MS0 predicts that Ir substituting for Zn in LiNbO3-type ZnTiO3 (space group R3c) (1 in 8) has a net spin magnetization integrated over the cell of 1 μ_B and a max. atomic spin moment m_s of 0.163 μ_B.
r²SCAN predicts that a (110)-oriented surface of Ru₅Hf₄Y (space group P4/mmm, #123) (9.1 Å film) has a WF of 4.2 eV.
GGA-PBEsol gives the point defect P_Se (site 1 of 4) in 4M-yttrium selenide fluoride (12.5% P) (remark: doubtful: the moment doesn't fit the electron count, so bands are partly filled on this k-mesh) a calculated largest gap near E_F of 1.339 eV and a calculated energy gap between occupied and unoccupied states of 0.000 eV.
r²SCAN gives the point defect Ga_Si (3-fold site) in Cu₄Hf₃Si₄ (space group C2/m, #12) (1 in 12) an a-axis lattice constant of 7.441 Å, a unit-cell parameter b of 12.96 Å, a lattice constant c of 3.906 Å, a doped-site bond distance d_avg, averaged over the 3 nearest neighbours of 2.410 Å and a relative change in volume per atom of 0.506 %.
HISS+SOC predicts that a (001)-oriented surface of Zn₃Ni₂Hf₂ (space group C2/m, #12) (11.6 Å film) has a WF of 4.1 eV.
GGA-PBEsol gives Co₃FeSc₂ (space group R3̄m, #166) a density of states within about 0.4 eV of the Fermi energy of 1.069 states/eV per atom, a spin polarisation near the Fermi level of -24.51 % and a max. atomic spin moment m_s of 1.899 μ_B.
r²SCAN+D3(BJ)-ATM predicts that the neutral point defect Oᵢ in AgIrRu₆ (space group P4/mmm, #123) (32-atom cell, from the pure elements) has a defect formation energy of -0.2 eV.
SG4 gives the point defect La_Y in In₂ZnY (space group P4/mmm, #123) (1 in 8) a density of states within about 0.4 eV of the Fermi energy of 0.397 states/eV per atom.
GGA-PBEsol predicts that a neutral Nb vacancy in NbIn (space group I4/mmm) (24-atom cell, Nb-rich) has a defect formation energy of 1.7 eV.
GGA-PBEsol gives Al₂₅Te₂P₂₇ (space group Imm2, #44) (middle pair) (remark: doubtful) a pair interaction energy (negative = attractive) of -0.097 eV.
r²SCAN gives a (100)-oriented surface of SnTi₅ (space group Cmmm, #65) (8.0 Å film) a surface energy γ of 1.8 J m-2.
r²SCAN gives CuCoPd₂O₄ (space group P2/m, #10) a net magnetization of 0.2 μB/atom.
AK13 gives YbK₂CsP₂O₈ (space group P3̄m1, #164) (remark: 4f levels left out) a calculated largest gap near E_F of 6.829 eV and a calculated energy gap between occupied and unoccupied states of 6.829 eV.
GGA-PBEsol predicts that the neutral point defect V_Ni (site 1 of 4) in Ni₉CoZr₂ (space group P4/mmm, #123) (48-atom cell) has a density of states within about 0.4 eV of the Fermi energy of 0.757 states/eV per atom, a spin polarisation near the Fermi level of -54.96 %, a net spin magnetization integrated over the cell of 15.71 μ_B and a max. atomic spin moment m_s of 2.016 μ_B.
optB88-vdW gives Pt substituting for Zn in Cu2ZnGeTe4 (space group I-4) (1 in 4) (remark: doubtful: it includes the strain energy of another functional's geometry) a ΔE_sub of 1.2 eV.
r²SCAN predicts that ZnCd₂MgTe₂S₂ (space group Cmm2, #35) has a formation energy of -0.8 eV atom⁻¹.
HSE gives Mn substituting for Co in Co2HfSi2 (space group I4/mmm) (1 in 10) a density of states within about 0.4 eV of the Fermi energy of 0.291 states/eV per atom.
HSE06+D3 gives a 2D sheet of InAgP₂Se₆ (space group P3̄1c, #163) (2 layers) a nearest-neighbor distance averaged over all atoms of 2.307 Å, a thickness between the outermost atoms of 10.38 Å and a mean interlayer distance of 6.834 Å.
r²SCAN+rVV10 predicts that the point defect Mg_Ag (next to 6 Al and 3 Y) in AlAgY (space group P31m, #157) (1 in 9) has a ΔE_sub of 0.8 eV.
GGA-PBEsol predicts that Sc2NiGa (space group P4/mmm) has a c13 of 84.70 GPa, a c33 of 123.5 GPa, a c44 of 60.89 GPa, a Voigt-Reuss-Hill Poisson ratio ν_VRH of 0.304, a longitudinal sound velocity v_l (polycrystalline) of 5.450 km/s and a polycrystalline transverse sound velocity of 2.890 km/s.
GGA-PBEsol predicts that neutral antisite vanadium on the molybdenum sublattice in a sheet of VMoS₄ (36-atom cell) has a WF of 6.0 eV.
GGA-PBEsol predicts that a (010)-oriented surface of Ti₂Hf₃C₂N₃ (space group Imm2, #44) (4.5 Å film) has a surface energy γ of 1.8 J m-2.
HSE gives In₃AgAuPtY₃ (space group P3, #143) a density of states within about 0.4 eV of the Fermi energy of 0.346 states/eV per atom.
HSE12s predicts that the neutral point defect Bᵢ in PtRh₂Zr₅ (space group Fmmm, #69) (32-atom cell) has a density of states within about 0.4 eV of the Fermi energy of 0.848 states/eV per atom.